## amorphous-phase InGaZnO$_4$, Ga atom (neighbours O at 1.81, 1.83 and 1.86 Å; H at 1.63 Å; nearest metal Zn at 2.69 Å; 1.63 Å from the defect) at an O vacancy holding one H (charge +1; as H on metal; the missing O was bonded to 1 In, 1 Ga and 1 Zn; nearest metals Zn at 2.0 Å, Ga at 2.0 Å, In at 2.5 Å, Ga at 2.7 Å and Ga at 3.1 Å)
LAK ΔSCF on r2SCAN geometries results
remark: not checked against measurements; a learned potential made the glass; without the cell's charged background, about 0.2 eV higher per unit of positive charge
core-level Ga 2p binding-energy shift (relative to its element's mean in the defect-free film): 0.07 eV

## monoclinic Ga$_2$O$_3$, Sr substituting for Ga, charge -1, on the Ga site with 6 O at 1.94 to 2.07 Å, atom: Ga with 4 O at 1.78 to 1.86 Å, 3.4 Å from the defect
PBEsol ΔSCF on r2SCAN geometries results
remark: such values missed their lab check, which had only other elements
core-level Ga 2p binding-energy shift (relative to the same site in the perfect crystal): -0.48 eV
core-level Ga 2p binding-energy shift (relative to the mean over Ga's sites in the perfect crystal): -0.42 eV

## amorphous oxide of In and Ga in the atomic ratio 1:1, Ga atom (with a share of the trapped electrons; neighbours O at 1.88, 1.88 and 1.94 Å; nearest metal Ga at 2.58 Å; 1.59 Å from the defect) at an O vacancy (charge 0; the missing O was bonded to 1 In and 2 Ga; nearest metals Ga at 1.5 Å, Ga at 1.6 Å, In at 2.3 Å, In at 3.5 Å and Ga at 3.6 Å)
r2SCAN ΔSCF results
remark: not checked against measurements; a learned potential made the glass; includes a lasting rearrangement of the glass
core-level Ga 2p binding-energy shift (relative to its element's mean in the defect-free film): -0.22 eV

## amorphous In-Ga-Zn oxide (In:Ga:Zn = 1:3:2), Ga atom (neighbours O at 1.81, 1.82, 1.87 and 1.91 Å; nearest metal Zn at 3.08 Å; 2.39 Å from the defect) at interstitial H (charge +1; as a hydroxyl; nearest metals Ga at 2.4 Å, Zn at 2.5 Å, Ga at 2.9 Å, In at 3.0 Å and In at 3.0 Å)
r2SCAN ΔSCF results
remark: not checked against measurements; a learned potential made the glass; without the cell's charged background, about 0.2 eV higher per unit of positive charge
core-level Ga 2p binding-energy shift (relative to its element's mean in the defect-free film): 0.51 eV